{"formula": "single Y adatom on the Cu(100) surface", "xc": "r2SCAN+rVV10", "remark": "this method missed its lab check on metal adatoms", "adsorption energy from the free atom (negative if bound) [eV]": -4.350}
{"formula": "unsupported 6-cation-layer ZrO2 (101) slab cleaved from the tetragonal P42/nmc phase", "case": "indexed on a 3.6 × 3.6 × 5.2 Å cell, bare, doped with 2 Sm for Zr and 1 O vacancy per 45 Å² cell, dopants in the outermost cation layer", "xc": "r2SCAN on r2SCAN+rVV10 geometries", "remark": "the same calculation in r2SCAN+rVV10 missed its lab check; the doped film is only metastable with the dopants in the middle", "segregation energy from the film's middle (negative if favorable) [eV per Sm]": -0.638}
{"formula": "RuO2", "sg": "P42/mnm", "case": "rutile-type structure, in tension along [001], other stresses relaxed", "xc": "r2SCAN meta-GGA", "remark": "past the first instability in r2SCAN", "transverse strain (along [100], at 15% tensile strain) [%]": -3.5, "transverse strain (along [100], at 17.5% tensile strain) [%]": -3.8, "transverse strain (along [100], at 20% tensile strain) [%]": -4.1, "transverse strain (along [100], at 21.2% tensile strain) [%]": -4.2, "transverse strain (along [100], at 22.5% tensile strain) [%]": -4.3, "transverse strain (along [100], at 23.8% tensile strain) [%]": -4.4}
{"formula": "Ti substituting for Al at the Σ11 (113)[1-10] symmetric tilt grain boundary of L1₂ Al3Sc", "case": "0.9 solute atoms per nm²", "xc": "PBEsol + Landauer transport", "remark": "the same calculation in r2SCAN missed its lab check on pure metals' clean boundaries; the functionals differ widely on the added resistance; what a magnetic solute adds depends strongly on the functional; the functionals differ on the solute's moment; may not be converged", "specific resistance of one spin channel alone (spin up) [fΩ m²]": 3.21, "specific resistance of one spin channel alone (spin down) [fΩ m²]": 3.58}
{"formula": "clean Rh(111)", "case": "ordered monolayer of the phosphonic acid C12H27O3P (R-PO(OH)2 → RPO3H* + ½ H2, R = dodecyl)", "xc": "optB88-vdW on rev-vdW-DF2 geometries", "remark": "not checked against measurements; a small difference, which magnifies errors", "reaction energy per added molecule (on going from 4.02 to 4.60 per nm², negative if favourable) [eV]": -3.2}
{"formula": "protonolysis reaction NbF5 + CH3C(O)OH → Nb(CH3C(O)O)F4 + HF in the gas phase", "xc": "transition-state theory with Eckart tunneling on ωB97M-V//ωB97X-D3(BJ)", "remark": "this method missed its lab check on rates; overstated, as the saddle lies below the reactants", "log10 of the rate constant in cm³ molecule⁻¹ s⁻¹ (100 °C, high-pressure limit)": -13.9, "log10 of the rate constant in cm³ molecule⁻¹ s⁻¹ (200 °C, high-pressure limit)": -14.1, "log10 of the rate constant in cm³ molecule⁻¹ s⁻¹ (300 °C, high-pressure limit)": -14.2, "log10 of the rate constant in cm³ molecule⁻¹ s⁻¹ (400 °C, high-pressure limit)": -14.3}
{"formula": "MgZnSe2", "sg": "P-4m2", "case": "interstitial Ag, an ordered alloy", "xc": "DD-RSH-CAM", "remark": "a lower state may be missing; less sure for a partly filled d or f shell; this method missed its lab check", "transition level above valence band (+1/-1) [eV]": 3.53, "transition level below conduction band (+1/-1) [eV]": 0.23}
{"formula": "anatase TiO2 with 2 In for Ti and 2 interstitial H in 8 formula units", "case": "lowest arrangement found, stress-free", "xc": "HSE06 on r2SCAN+rVV10 geometries", "remark": "the same calculation in r2SCAN+rVV10 missed its lab check; these methods wrongly put other TiO2 phases below rutile", "energy relative to the rutile phase [meV per formula unit]": -4.7}
{"formula": "GaN(0001), with NH2 on three in four of the top Ga atoms and NH3 on the rest", "case": "etch step *Ga + *NH2 + HF(g) + HF(g) → *Ga-F + HF(g) + NH3(g) (HF turning NH2 into NH3, with a second HF as the proton's relay), 1.05 nm² cell", "xc": "ωB97M-V//r2SCAN+rVV10", "remark": "not checked against measurements; a barrierless path may exist; a higher saddle may lie on the way; the polar slab has an unscreened field; the saddle covers only a later part of the step; the saddle covers only part of the step", "reverse barrier (from the adsorbed products) [eV]": 0.27}
{"formula": "C", "sg": "Fd-3m", "case": "C interstitial, net spin 1 μB at charge -1 and 0 μB at charge -2, in a metastable form at charge -1", "xc": "DD-r2SCAN", "remark": "such barriers missed their lab check, and real ones can be far lower", "classical capture barrier from the configuration-coordinate curves (electron capture at charge -1) [eV]": 0.39, "Marcus capture barrier (electron capture at charge -1) [eV]": 0.36}
{"formula": "bare GaAs(110) following hydrogen adsorption, 8.9 × 10¹⁴ cm⁻² H added", "case": "1.35 nm² cell", "xc": "r2SCAN+rVV10", "remark": "from a provisional projection", "mean ICOHP of the intact back bonds to Ga before the modification (surface As bonded to 1 H of the added atoms) [eV]": -5.25, "mean ICOHP of the intact back bonds to Ga after the modification (surface As bonded to 1 H of the added atoms) [eV]": -4.97}
{"formula": "WS2 multilayer of 6 layers stacked AbA/CaC/BcB/CaC/AbA/BcB from the bottom up", "case": "sites lettered from the bottom, anions in capitals", "xc": "DFT-LDA", "remark": "not checked against measurements", "lattice constant (fixed at the lone layer's) [Å]": 3.131, "electrostatic potential step (vacuum above minus below) [mV]": -78.6, "out-of-plane 2D polarization (positive upward) [pC/m]": -0.696}
{"formula": "NiCp(NO) adsorbed on Si-terminated NiSi2(111) precovered with 7.8 H per nm²", "case": "1.15 nm² cell", "xc": "RPBE//rev-vdW-DF2", "remark": "the same calculation in rev-vdW-DF2 missed its lab check on clean surfaces; the layer rearranges into a higher form than its reference, and a lower one may exist", "adsorption energy (negative if bound) [eV]": 0.99, "change in adsorption energy from the clean surface (positive if weaker) [eV]": 1.18}
{"formula": "Pt(CH2CHCH2)2 + O3 + H2 thermal ALD of Pt on an Pt(111) substrate, reactants dosed in the order listed", "case": "doses: 10 Pa for 2 s then 100 Pa for 10 s then 100 Pa for 10 s, with 5 s purges", "xc": "a mean-field microkinetic model on rev-vdW-DF2 (worse than guessing on published processes)", "remark": "this model missed its lab check; the precursor already loosens a ligand as it lands; the model has no sink for the precursor's carbon, so any that stays limits growth; the precursor may go on decomposing, so the real window may end far lower; the film may be impure; near this end, growth that counts as self-limited may still rise with the dose", "lowest temperature of the ALD window (scanned from 50 to 400 °C) [°C]": 275}
{"formula": "bare Ir(111)", "case": "C atom (bonded to 3 H and N; C-N 1.47 Å; one of 5 alike) of intact adsorbed Al(NMe2)3, coverage 0.98 per nm²", "xc": "RPBE ΔSCF on r2SCAN+rVV10 geometries", "remark": "not checked against measurements", "core-level C 1s binding-energy shift (relative to C bonded to 3 H and N in gaseous Al(NMe2)3, after adding the adsorbate-free surface's work function) [eV]": -0.66}
{"formula": "polar orthorhombic (Pca21) HfO2 with Ba on 6.25% of the cation sites and Nb on 12.5% of the cation sites", "case": "stress-free, one quasi-random Hf26Nb4Ba2O64 cell, uniform polarization reversal through the tetragonal structure", "xc": "r2SCAN+rVV10", "remark": "this method missed its lab check; real films switch at far lower fields", "intrinsic coercive field from the path's steepest slope (forward) [MV/cm]": 14.1, "intrinsic coercive field from the path's steepest slope (backward) [MV/cm]": 13.8}
{"formula": "amorphous InGaZnO4 of low density (5.24 g/cm³)", "case": "Ga atom (bonded to 4 O; 3.28 Å from the defect) at an O vacancy holding one H (charge -1; as H on metal; the missing O was bonded to 1 In, 1 Ga and 1 Zn; nearest metals Ga at 1.5 Å, Zn at 1.7 Å, In at 2.3 Å, Zn at 3.0 Å and Zn at 3.3 Å)", "xc": "HSE06 on r2SCAN geometries", "remark": "such values missed their lab check; a learned potential made the glass; it may ionize in a larger cell; metals trap two of the electrons, and in HSE06 such forms are almost never as stable as charge +1; the sign means little, as η is near 1", "quadrupole coupling C_Q of ⁷¹Ga [MHz]": 10.9}
{"formula": "hydroxylated α-cristobalite SiO2(101) (single silanols, 4.9 OH/nm²)", "case": "band of the antisymmetric Si-O stretch of O bonded to two Si (mixed with the rock of CH3 bonded to N; one mode per cell) at the reacting site after the step O-SiMe3* + SiH(NMe2)3 → O-SiH(NMe2)2* + SiMe3(NMe2) (earlier: SiMe3(NMe2) binds at O-H and loses NMe2 as HNMe2), 1.6 nm² cell", "xc": "rev-vdW-DF2", "remark": "the product may have lower forms", "mean length of the stretching bonds [Å]": 1.635}
{"formula": "CH3CH2OH* → CH2CH2OH* + H* step on ruthenium(0001) carrying 1.9 preadsorbed 1,3-cyclohexadiene (chd) molecules per nm²", "case": "1.59 nm² cell, chd: 1,3-cyclohexadiene", "xc": "r2SCAN+rVV10//rev-vdW-DF2", "remark": "the same calculation in rev-vdW-DF2 missed its lab check on clean surfaces' barriers; any barrier to entering the layer is left out", "energy of the transition state relative to the gas-phase reactant [eV]": 0.06}
{"formula": "bare, unpassivated amorphous Al2O3", "case": "surface Al atom (bonded to 5 O; 2.5 Å below the adsorbate-free surface's top heavy atom) beside intact adsorbed RuCp2, coverage 0.90 per nm²", "xc": "r2SCAN ΔSCF on r2SCAN+rVV10 geometries", "remark": "its lab check passed, but had no case like this; one small patch, and a learned potential made the glass; a bond of the surface opens", "core-level Al 2p3/2 binding-energy shift (relative to the substrate's own line) [eV]": 0.17, "initial-state part of the Al 2p3/2 shift (relative to the substrate's own line) [eV]": 0.17, "final-state (screening) part of the Al 2p3/2 shift (relative to the substrate's own line) [eV]": 0.00}
{"formula": "amorphous phase of In-Ga-Zn-O with 3:2:1 cation stoichiometry", "case": "O atom (bonded to 2 Ga and 1 Zn; 3.88 Å from the defect) at an O vacancy with one H 2.9 Å away (charge -1; as H on metal; the missing O was bonded to 1 In, 1 Ga and 2 Zn; the metals nearest to the vacant site are Ga at 1.7 Å, In at 1.9 Å, Zn at 2.2 Å, Zn at 2.3 Å and In at 3.6 Å)", "xc": "r2SCAN meta-GGA", "remark": "not checked against measurements; a learned potential made the glass; it may ionize in a larger cell; metals trap two of the electrons, and in HSE06 such forms are almost never as stable as charge +1; without the cell's charged background, about 0.2 eV higher per unit of positive charge; with the core hole its sign may differ", "initial-state O 1s binding-energy shift (relative to its element's mean in the defect-free film) [eV]": -0.52, "initial-state O 1s binding-energy shift (relative to the same atom without the defect) [eV]": 0.01}
{"formula": "amorphous Ga-Zn oxide (Ga:Zn = 1:2)", "case": "Zn atom (with a share of the trapped electrons; neighbours O at 1.94 and 1.94 Å; nearest metal Ga at 2.47 Å; 1.29 Å from the defect) at an O vacancy (charge 0; the missing O was bonded to 1 Ga and 2 Zn; nearest metals Zn at 1.3 Å, Ga at 1.6 Å, Zn at 2.2 Å, Zn at 3.4 Å and Ga at 3.4 Å)", "xc": "LAK ΔSCF on r2SCAN geometries", "remark": "not checked against measurements; a learned potential made the glass", "core-level Zn 2p binding-energy shift (relative to its element's mean in the defect-free film) [eV]": 0.03}
{"formula": "5-fold site of α-AlF3(01-12)", "case": "ligand transfer F* + SiCl(CH3)3 → Cl* + SiF(CH3)3, which hands Cl to a top Al atom (originally bonded to 5 F), 1.92 nm² cell", "xc": "RPBE//r2SCAN+rVV10", "remark": "not checked against measurements", "energy of the most strongly bound state found (relative to the separated reactants) [eV]": -0.61}
{"formula": "oxygen vacancy (V_O) close to the interface between amorphous SiO2 and amorphous InGaZnO4", "case": "6.4 Å into the amorphous InGaZnO4 from interface 1", "xc": "TASK", "remark": "one site in one model; one charge is only metastable; the defect moves or rebonds away from this site; a lower structure may be missing; the same calculation in HSE06 missed its lab check", "transition level above valence band of amorphous InGaZnO4 (+2/+1) [eV]": 3.56}